First-principles data

Cd3 Mg1 O8 Zn4 (P3m1, No. 156), neutral vacancy on the Cd sublattice, 32-atom cell / PBEsol / mean outward shift of the defect site's first shell of neighbours: 0.061 Å / largest shift of a host atom: 0.174 Å
ordered W0.25Mo0.75S2 (Pmm2, No. 25), neutral vacancy on the Mo sublattice (site 1 of 3), 24-atom cell / PBE+D3(BJ) / mean outward shift of the defect site's first shell of neighbours: -0.017 Å / largest shift of a host atom: 0.029 Å
N2 Ta1 W1 (Imm2, No. 44), neutral vacancy on the Ta sublattice, 32-atom cell / PBE / mean outward shift of the defect site's first shell of neighbours: 0.057 Å / largest shift of a host atom: 0.122 Å
In1 Lu1 Pd1 (P31m, No. 157), neutral Pd antisite on the Lu site, 27-atom cell / r2SCAN / mean outward shift of the defect site's first shell of neighbours: -0.079 Å / largest shift of a host atom: 0.401 Å
t-ZrO2, neutral vacancy on the Zr sublattice, 24-atom cell / r2SCAN / mean outward shift of the defect site's first shell of neighbours: 0.021 Å / largest shift of a host atom: 0.291 Å
Ba2 Fe1 O6 Ta1 (P4/mmm, No. 123), neutral vacancy on the Ba sublattice, 30-atom cell / PBE (remark: not the ground state) / mean outward shift of the defect site's first shell of neighbours: 0.016 Å / largest shift of a host atom: 0.287 Å
ordered NbAs0.5P0.5 (Imm2, No. 44), neutral vacancy on the As sublattice, 36-atom cell / PBE / mean outward shift of the defect site's first shell of neighbours: -0.010 Å / largest shift of a host atom: 0.050 Å
Ag1 F6 Ge1 K1 (F-43m, No. 216), neutral vacancy on the Ge sublattice, 36-atom cell / PBE / mean outward shift of the defect site's first shell of neighbours: 0.494 Å / largest shift of a host atom: 0.503 Å
Nb3 S7 Se1 W1 (P3m1, No. 156), neutral vacancy on the S sublattice (site 6 of 7), 36-atom cell / PBE+D3(BJ) / mean outward shift of the defect site's first shell of neighbours: 0.015 Å / largest shift of a host atom: 0.081 Å
Ga3 K2 Mg3 (R3m, No. 160), neutral vacancy on the Mg sublattice (next to 4 Ga and 4 K), 32-atom cell / PBEsol / mean outward shift of the defect site's first shell of neighbours: -0.135 Å / largest shift of a host atom: 0.648 Å
Sn1 Te1 (R-3m, No. 166), neutral Te antisite on the Sn site, under +0.75% of biaxial strain in the (0001) plane, 32-atom cell / PBEsol / mean outward shift of the defect site's first shell of neighbours: 0.058 Å / largest shift of a host atom: 0.059 Å
V2AlC MAX phase (P63/mmc), neutral V vacancy, 32-atom cell / r2SCAN / mean outward shift of the defect site's first shell of neighbours: 0.004 Å / largest shift of a host atom: 0.058 Å
MgPbO2 (P4/nmm), neutral Pb vacancy, 32-atom cell / PBEsol / mean outward shift of the defect site's first shell of neighbours: 0.242 Å / largest shift of a host atom: 0.243 Å
GaAlP2 (R3m), neutral Ga-on-P antisite (next to 3 Al and 1 Ga), 28-atom cell / PBEsol / mean outward shift of the defect site's first shell of neighbours: 0.102 Å / largest shift of a host atom: 0.122 Å
Ge2 Ru2 Th1 (I4/mmm, No. 139), neutral vacancy on the Ru sublattice, 25-atom cell / r2SCAN / mean outward shift of the defect site's first shell of neighbours: -0.192 Å / largest shift of a host atom: 0.196 Å
Al1 In1 O3 (R3c, No. 161), neutral vacancy on the Al sublattice, 40-atom cell / PBEsol / mean outward shift of the defect site's first shell of neighbours: 0.172 Å / largest shift of a host atom: 0.298 Å
Co3 Ir1 Si4 (R3, No. 146), neutral Si antisite on the Co site, 32-atom cell / PBEsol / mean outward shift of the defect site's first shell of neighbours: 0.025 Å / largest shift of a host atom: 0.203 Å
AlB2-type YB2, neutral vacancy on the B sublattice, under -1% of biaxial strain in the (0001) plane, 36-atom cell / PBE / mean outward shift of the defect site's first shell of neighbours: 0.295 Å / largest shift of a host atom: 0.295 Å
Ca3 Hg2 Sn2 Sr1 (P-4m2, No. 115), neutral Ca antisite on the Hg site, 32-atom cell / PBE / mean outward shift of the defect site's first shell of neighbours: 0.031 Å / largest shift of a host atom: 0.189 Å
As2 Ga3 Sb1 (P3m1, No. 156), neutral vacancy on the Ga sublattice (site 1 of 6), 48-atom cell / PBEsol / mean outward shift of the defect site's first shell of neighbours: -0.219 Å / largest shift of a host atom: 0.420 Å
As1 Ga2 In2 P3 (Cmm2, No. 35), neutral vacancy on the In sublattice, 32-atom cell / r2SCAN / mean outward shift of the defect site's first shell of neighbours: -0.235 Å / largest shift of a host atom: 0.430 Å
Mo1 S1 Se1 (P-6m2, No. 187), neutral Se antisite on the Mo site (next to 6 Se), 24-atom cell / PBE+D3(BJ) / mean outward shift of the defect site's first shell of neighbours: 0.187 Å / largest shift of a host atom: 0.461 Å
Nb1 Se2 (P6_3/mmc, No. 194), neutral vacancy on the Nb sublattice, 24-atom cell / PBE+D3(BJ) / mean outward shift of the defect site's first shell of neighbours: -0.021 Å / largest shift of a host atom: 0.078 Å
Ge1 N4 Si2 (P2_1/m, No. 11), neutral vacancy on the N sublattice (site 3 of 4), 28-atom cell / PBEsol / mean outward shift of the defect site's first shell of neighbours: -0.072 Å / largest shift of a host atom: 0.228 Å
Hf4CN3 (Pm-3m), neutral C-on-N antisite, 32-atom cell / r2SCAN / mean outward shift of the defect site's first shell of neighbours: -0.024 Å / largest shift of a host atom: 0.030 Å
chalcopyrite ZnSiAs2 (I-42d), neutral Zn-on-Si antisite, under -1% of biaxial strain in the (001) plane (on the ordered crystal's own axes), 32-atom cell / PBEsol / mean outward shift of the defect site's first shell of neighbours: 0.048 Å / largest shift of a host atom: 0.103 Å
Ge1 Ni2 Pt2 Si3 (Pm, No. 6), neutral vacancy on the Si sublattice (next to 4 Ni and 1 Pt), 32-atom cell / PBEsol / mean outward shift of the defect site's first shell of neighbours: 0.076 Å / largest shift of a host atom: 0.141 Å
ordered Hf0.5Zr0.5N (P-6m2, No. 187), neutral vacancy on the Hf sublattice, 36-atom cell / PBEsol / mean outward shift of the defect site's first shell of neighbours: 0.109 Å / largest shift of a host atom: 0.114 Å
Mo1 N4 Ta1 W2 (P3m1, No. 156), neutral vacancy on the Mo sublattice, 32-atom cell / PBEsol / mean outward shift of the defect site's first shell of neighbours: 0.053 Å / largest shift of a host atom: 0.182 Å
Co1 Rh1 (R-3m, No. 166), neutral Co antisite on the Rh site, 32-atom cell / PBE / mean outward shift of the defect site's first shell of neighbours: -0.033 Å / largest shift of a host atom: 0.046 Å
Mo1 S2 Se2 W1 (P-6m2, No. 187), neutral vacancy on the Mo sublattice, 24-atom cell / PBE+D3(BJ) / mean outward shift of the defect site's first shell of neighbours: -0.090 Å / largest shift of a host atom: 0.091 Å
Cl4 K2 Pt1 (P4/mmm, No. 123), neutral vacancy on the K sublattice, 28-atom cell / r2SCAN / mean outward shift of the defect site's first shell of neighbours: 0.059 Å / largest shift of a host atom: 0.152 Å